First-principles data

Formula & Space group & Functional & Remark & net spin moment [Bohr magnetons per atom] \\
\hline
HfSi$_2$ (hafnium disilicide) & P6$_2$22, hexagonal & DFT (r2SCAN) & - & 0.00 \\
titanium niobium sulfide TiNbS & P4/nmm, tetragonal & rev-vdW-DF2 & - & 0.00 \\
ZnSb$_2$O$_4$ (zinc antimonite) & P4$_2$/mbc, tetragonal & hybrid DFT (HSE06) & - & 0.00 \\
ThB$_4$ (thorium tetraboride) & P4/mbm, tetragonal & DFT (r2SCAN) & - & 0.00 \\
alpha-PbO2 & Pbcn & hybrid DFT (HSE06) & - & 0.00 \\
neodymium magnesium tin oxide Nd$_2$MgSnO$_6$ & P2$_1$/c, monoclinic & DFT (r2SCAN) & 4f moments left out & 0.00 \\
L12 ZrAl3 & Pm-3m & DFT (r2SCAN) & - & 0.00 \\
lithium magnesium zinc arsenide Li$_2$MgZnAs$_2$ & P-4m2, tetragonal & DFT (r2SCAN) & - & 0.00 \\
LiTi$_2$Ru intermetallic & Fm-3m, cubic & DFT (r2SCAN) & - & 0.00 \\
PtCuAs & C2/m & DFT (r2SCAN) & - & 0.00 \\
bismuth mercury sulfide Bi$_2$HgS$_4$ & C2/m, monoclinic & r2SCAN+D4 & - & 0.00 \\
calcium chromium oxide CaCr$_3$O$_4$ & Pm-3n, cubic & r2SCAN+U & - & 0.00 \\
strontium platinum antimonide SrPtSb & P-6m2, hexagonal & DFT (r2SCAN) & - & 0.00 \\
Mg$_2$SnO$_4$ (magnesium orthostannate) & Cmmm, orthorhombic & r2SCAN+rVV10 & - & 0.00 \\
Al$_2$As$_5$CuSi$_2$ & P1, triclinic & DFT (r2SCAN) & - & 0.00 \\
Ba$_3$Nb$_6$O$_{26}$Si$_4$ & P-62m, hexagonal & DFT (r2SCAN) & - & 0.00 \\